Computed values

an MFM capacitor at 0 V (ferroelectric: Pca21 Hf0.5Zr0.5O2 (111), both electrodes: Pt (111)) (6 cation planes thick, ordered alloy, fcc Pt strained to fit the film, abrupt single-domain model, polarization counted from cubic fluorite, with 1/2 O added for each outermost cation at its top interface, polarized away from the top interface) was studied in PBEsol on r2SCAN+rVV10 geometries (remark: not checked against measurements; an electrode reconstructed), where its out-of-plane electric field in the film (negative if it opposes the polarization) equals -4.6 MV/cm.